nickel occupying ruthenium sites at a Σ7 (321)/[1̄11] symmetrical tilt boundary in RuAl with the CsCl structure, 1.0 solute atoms per nm² | PBEsol (remark: not checked against measurements) | segregation energy from the same sort of site in bulk RuAl (negative if bound) (most stable site) -0.56 eV
sublimation Zn(C4H7)2(s) → Zn(C4H7)2(g) (C4H7 has SMILES [CH-]=C(C)C), chain structure, space group P21, 16 formula units per primitive cell | r²SCAN+rVV10//rev-vdW-DF2 (remark: the same calculation in rev-vdW-DF2 missed its lab check on differences between like compounds) | static sublimation energy (no vibrations) 115.5 kJ/mol | sublimation enthalpy at 298 K (estimated as the static energy minus 2RT) 110.6 kJ/mol
a single Na adatom on 4H-SiC(0001), with one H on each top Si atom | transition-state theory on rev-vdW-DF2 with r²SCAN+rVV10's prefactor (remark: the same calculation in r2SCAN+rVV10 missed its lab check on barriers; only a scale, as the barrier is under 3 kT) | rate per path of hopping in the easiest direction (25 °C) 9.1e+11 s⁻¹ | rate per path of hopping in the easiest direction (100 °C) 1.1e+12 s⁻¹ | rate per path of hopping in the easiest direction (250 °C) 1.4e+12 s⁻¹ | rate per path of hopping in the easiest direction (400 °C) 1.5e+12 s⁻¹
tetragonal Al₃Ru₂ in I4/mmm, Os2Al3-type structure, in shear on (001) along [010], other stresses relaxed | r2SCAN | strain normal to the plane (at 21% shear strain) 0.3 % | strain normal to the plane (at 22.9% shear strain) 0.3 % | strain normal to the plane (at 24.5% shear strain) 0.4 % | strain normal to the plane (at 26.2% shear strain) 0.5 % | strain normal to the plane (at 28% shear strain) 0.9 %
reaction iPr-amd* → CH3CH(CH3)NC(CH2)NCH(CH3)CH3* + H* on Al/Cu-terminated η2-CuAl(001) (axes b < c < a), iPr-amd: N,N'-diisopropylacetamidinate | RPBE//rev-vdW-DF2 (remark: not checked against measurements) | reaction energy (each species adsorbed separately) 0.72 eV
α-cristobalite SiO₂(101) slab bearing 4.9 single silanols (≡Si-OH) per square nanometer of surface, band of the O-H stretch of weakly hydrogen-bonded OH bonded to Hf and Si (one mode per cell) at the reacting site after the step O-HfBr3* + NH3 → O-HfBr2(NH2)* + HBr (earlier: HfBr4 binds at O-H and loses Br as HBr), 1.6 nm² cell | r²SCAN+rVV10 (remark: not checked against measurements; the product may have lower forms) | infrared intensity (per cell, field normal to the surface) 14 km/mol
Si vacancy with added 2 H near the interface of pseudomorphic Si0.75Ge0.25 on Si(001), 3.4 Å into the Si0.75Ge0.25 from interface 1 | r2SCAN (remark: one site in one model; shallow levels aren't counted) | stable charge with the Fermi level at the VBM of Si0.75Ge0.25 0.00 e | stable charge with the Fermi level at the CBM of Si0.75Ge0.25 -1 e
sublimation Cu3(C9H15N2)3(s) → Cu3(C9H15N2)3(g) (C9H15N2 has SMILES CC(C)c1cc(C(C)C)[n-]n1), molecular crystal, space group P21/c, 4 formula units per primitive cell | rev-vdW-DF2 (remark: this method missed its lab check on differences between like compounds; this functional's sublimation energies depend on the pseudopotentials) | static sublimation energy (no vibrations) 201.8 kJ/mol | sublimation enthalpy at 298 K (estimated as the static energy minus 2RT) 196.9 kJ/mol | energy to separate the crystal into unrelaxed molecules 220.1 kJ/mol | energy change of a free molecule on relaxing from its shape in the crystal -18.3 kJ/mol
gas-phase reaction Hf(CH3O)(MeCp)2(CH3) + cyclo[OSiH2OSiH2OSiH2] → Hf(OSiH2OSiH2OSiH2OCH3)(MeCp)2(CH3), second reactant: a molecular model of a siloxane ring of three Si; surface modeled: silica | r²SCAN-D4//ωB97X-D3(BJ) (remark: not checked against measurements) | reaction enthalpy at 298 K -52.9 kJ/mol
monoclinic GaInO₄Zn in P2/m, Li_Zn–Mg_Zn center, Ga and Zn ordered in rows, charge 0, spin 1/2, about C1 symmetry, nucleus: Ga with 5 O at 1.87 to 2.11 Å, 1.91 Å from the atom with the most spin | HSE06 | net spin on the atom (in its Voronoi cell) -0.011 electrons | net s spin on the atom (in its PAW sphere) -0.005 electrons | net p spin on the atom (in its PAW sphere) -0.010 electrons
PH3 adsorbed on Si(100)-(2×1), with one Br on each dimer atom, coverage 0.85 per nm², intact | r²SCAN+rVV10 | shortest nonbonded distance from adsorbate P to surface Br 3.61 Å | largest change in P-H bond length on adsorption -0.001 Å
a-InGaZnO (In:Ga:Zn = 1:3:6), nearest metal to an H on metal at an O vacancy holding one H (charge -1; with two electrons trapped on metals) | HSE06 ΔSCF on r²SCAN geometries (remark: not checked against measurements; a learned potential made the glass; some sites may ionize in a larger cell; some sites include a lasting rearrangement of the glass; most sites are probably less stable than at charge +1) | scatter (1σ) of the core-level Zn 2p binding-energy shift (over 16 sites where that is Zn) 0.25 eV
F-43m phase of AlAs with Cd-for-Al substitution at 6.25% of the Al positions (doping level 1.4×10²¹ cm⁻³), periodic array of neutral dopants, at the undoped r2SCAN lattice, no spin-orbit coupling | r2SCAN (remark: not checked against measurements) | shift on doping of the lowest level into which the valence band edge splits -0.538 eV | spectral weight of the lowest level into which the valence band edge splits 14 % | shift on doping of the second-lowest level into which the valence band edge splits 0.201 eV | spectral weight of the second-lowest level into which the valence band edge splits 82 %
dissociation of adsorbed SiH₄ into adsorbed SiH₃ and H on F-precovered Ru(0001) (11.8 F atoms per nm²), 1.02 nm² cell | RPBE//rev-vdW-DF2 (remark: the barrier may be too high, as the path starts above the reactants' lowest state; the layer rearranges into a higher form than its reference, and a lower one may exist; a lower path, on which other bonds change too, may exist; the barrier may be too low, as DFT didn't follow the whole path) | activation barrier from the adsorbed reactant 1.23 eV
heavily Tl-doped Si₃Ge (P-4m2) with 1.04% substitution on the Si sublattice (3.8×10²⁰ cm⁻³), ordered alloy, periodic array of neutral dopants, site beside 2 Si and 2 Ge, at the undoped r2SCAN lattice, site symmetry mm2, no spin-orbit coupling | r2SCAN (remark: the same calculation in HSE06 missed its lab check; another form is close in energy, and other methods may prefer it) | calculated change in the band gap on doping (between the host-like band edges) -0.137 eV
a Si dangling bond (backed by three Si) near the interface of SiO2 on Si0.75Ge0.25(001) strained to Si, 0.8 Å into the Si0.75Ge0.25 from interface 2, total charge +1, reaction: Si-H → H in one of that atom's back bonds | r2SCAN (remark: one path at one site in one model; the same calculation in HSE06 missed its lab check) | energy of the transition state relative to the neutral passivated site alone and a hole at the valence edge of Si0.75Ge0.25 2.05 eV
amorphous GaZnO_x (Ga/Zn = 2/1), Zn atom (neighbours O at 1.93, 1.96 and 2.00 Å; H at 1.65 Å; nearest metal Ga at 2.81 Å; 1.65 Å from the defect) at interstitial H (charge -1; as H on metal; nearest metals Zn at 1.7 Å, Ga at 1.7 Å, Ga at 2.8 Å, Ga at 3.0 Å and Ga at 3.4 Å) | LAK on r²SCAN geometries (remark: such values missed their lab check; a learned potential made the glass; usually not the lowest form at this charge) | quadrupole coupling C_Q of ⁶⁷Zn 12.1 MHz | field-gradient asymmetry η 0.75
the reaction H2O* + Cl* → HCl* + OH* on Rh(211) precovered with 5.6 Cl per nm², 1.07 nm² cell | RPBE//rev-vdW-DF2 | activation barrier from the separately adsorbed reactants 1.51 eV | reverse activation barrier from the separately adsorbed products 0.64 eV | energy of the transition state less that on the clean surface, both relative to the gas 1.58 eV
InF₃ (011̄2), ligand transfer F* + AlCl(CH3)2 → CH3* + AlFCl(CH3), which hands CH3 to a top In atom (originally bonded to 6 F; already with 2 CH3 in place of as many F), 1.17 nm² cell | HSE06-D3(BJ)//r²SCAN+rVV10 (remark: not checked against measurements) | adsorption energy before reaction (negative if bound) -2.60 eV
F-terminated m-HfO₂(1̄11) (18.3 F nm⁻²), O atom (bonded to H and O) of intact adsorbed H2O2, coverage 0.76 per nm² | r²SCAN+rVV10 (remark: the surface is metastable, as it has a lower form; a bond of the surface opens) | bond length O-H 0.97 Å | bond length O-O 1.45 Å | height above the adsorbate-free surface's top heavy atom 0.6 Å
cubic Co in Fm3̄m, in tension along [100], other stresses relaxed | r2SCAN (remark: past the first instability in PBEsol) | true tensile stress (at 50% tensile strain) 37.0 GPa
adsorbed CH₃C(CH₂)(CH₃)N on Mo(110) with preadsorbed B at 23.2 atoms/nm², 1.12 nm² cell | optB88-vdW//rev-vdW-DF2 (remark: the same calculation in rev-vdW-DF2 missed its lab check on clean surfaces) | formation energy (against CH4(g), NH3(g) and H2(g)) 1.39 eV | change in adsorption energy from the clean surface (positive if weaker) 0.29 eV
hexagonal MoP in P6̄m2, freestanding 1.12 nm (101̄0) film, 8 atomic layers, unlike faces with the top one P-terminated, with 9.7 O atoms/nm² adsorbed in an ordered layer on the top face, 300 K, current along [0001] | r2SCAN (remark: not checked against measurements) | ballistic conductance per width (Fermi level shifted by -0.2 eV) 7.47 G₀/nm | ballistic conductance per width (Fermi level shifted by -0.1 eV) 6.92 G₀/nm | ballistic conductance per width (Fermi level shifted by +0.1 eV) 6.74 G₀/nm | ballistic conductance per width (Fermi level shifted by +0.2 eV) 6.59 G₀/nm
a-InGaZnO (In:Ga:Zn = 3:1:1), O atom (bonded to 3 In; to 4 In without the defect; 3.42 Å from the defect) at an O vacancy (charge +2; the missing O was bonded to 4 In; nearest metals In at 2.2 Å, In at 2.6 Å, In at 2.7 Å, In at 3.1 Å and In at 3.6 Å) | r2SCAN (remark: such values missed their lab check; a learned potential made the glass) | quadrupole coupling C_Q of ¹⁷O -3.84 MHz | field-gradient asymmetry η 0.62
tetragonal Al₃Zr in I4/mmm, freestanding 1.22 nm (101) film, D023 structure, 25 atomic layers, both faces Al-terminated and cut 0.49 Å above the next Al layer | PBEsol on rescaled r²SCAN geometries (remark: not checked against measurements) | excess energy over the bulk crystal (0 K, surplus atoms referred to Al metal) 0.344 eV/atom | excess energy per nominal surface area (0 K, surplus atoms referred to Al metal) 1.96 J/m²
Pca2₁ Hf₀.₇₅Zr₀.₂₅O₂ with 12.5% Ga on cation sites, compensated by vacancies on 3.12% of O sites, stress-free, one quasi-random Hf21Zr7Ga4O62 cell | LDA (remark: not checked against measurements) | lattice constant a 5.185 Å | lattice constant b 4.968 Å | lattice constant c 5.005 Å
a C dangling bond (backed by three Si) near the interface of SiO2 on the polar faces of 4H-SiC (model 2), 0.8 Å into the 4H-SiC from interface 2, the C face, (000-1), of 4H-SiC against SiO2, total charge 0, reaction: C• + H2 → C-H + H | HSE06 (remark: one path at one site in one model; the start is hardly a minimum; this method missed its lab check) | forward barrier 0.01 eV | reaction energy (final less initial state) -0.15 eV
wet-etch reaction in which aqueous OH⁻ breaks the Si-Si bond of silicon modeled as a SiH(SiH₃)F-SiH₃ cluster, 3 further explicit waters, etchant at 1 mol/L, associative path | r²SCAN-D4/SMD//B3LYP-D4 (remark: this method missed its lab check) | Gibbs energy of the first transition state relative to the separated reactants (Si-O forms and 2 H transfers, 25 °C) 26.3 kJ/mol
AbbA BccB → AbbA CaaC sliding transition in GaSe-type Ga₂SSe bilayers with Se faces at the interface (S-Ga-Ga-Se below, Se-Ga-Ga-S above), sites lettered from the bottom, anions in capitals | r²SCAN+rVV10 (remark: not checked against measurements; the shear stress is rough) | peak interlayer shear stress 248 MPa
cristobalite-like GeSe2 in I-42d, Au on Ge's site | G0W0@r²SCAN + r²SCAN+rVV10 relaxation energies (remark: spin-orbit coupling matters here, and is left out; less sure for a partly filled d or f shell; not converged with the cell's size; not checked against measurements) | transition level above valence band (+1/0) 0.40 eV | transition level above valence band (0/-1) 0.81 eV | transition level above valence band (-1/-2) 1.84 eV
cubic O₃Sc₂, N_O–N_O center, charge +3, C1 symmetry, atom: one of the defect's two N, with 1 N and 3 Sc as neighbours | r2SCAN | on-site force constant (stiffest axis, with all other atoms held) 93.2 eV/Å² | on-site force constant (middle axis, with all other atoms held) 7.67 eV/Å² | on-site force constant (softest axis, with all other atoms held) 0.96 eV/Å²
IrCl* → Ir* + Cl* on N-precovered Ir(111) (3.9 N/nm²), 1.03 nm² cell | harmonic transition-state theory on optB88-vdW//rev-vdW-DF2 (remark: the same calculation in rev-vdW-DF2 missed its lab check on clean surfaces' barriers) | log10 of the forward rate constant in s⁻¹ (200 °C) -1.8 | log10 of the forward rate constant in s⁻¹ (300 °C) 0.7 | log10 of the forward rate constant in s⁻¹ (400 °C) 2.5 | log10 of the backward rate constant in s⁻¹ (300 °C, per site at unit coverages) 9.9